DFT results

| Crystal | Space group | System | Method | Result |
|---|---|---|---|---|
| ordered Ba0.5Sr0.5Hf0.5Ti0.5O3 | P42/mmc | - | MACE-MPA-0 (machine-learned potential) | lowest zone-centre optic mode frequency (negative when imaginary) -276.5 cm⁻¹ |
| nickel thiophosphate | C2/m | - | rev-vdW-DF2 | V/N 18.1 A^3/atom |
| InGa2P3 | Cmc21 | - | SevenNet-l3i5 (machine-learned potential) | formation energy per atom -0.35 eV per atom |
| CsBaI3 | Pnma | -1.5% axial strain in the [001] direction | DFT-PBEsol | directionally averaged hole effective mass (harmonic mean) 0.989 m₀; ΔE vs. the undeformed cell 0.227 meV atom⁻¹; uniaxial stress σ (positive in tension) -0.087 GPa |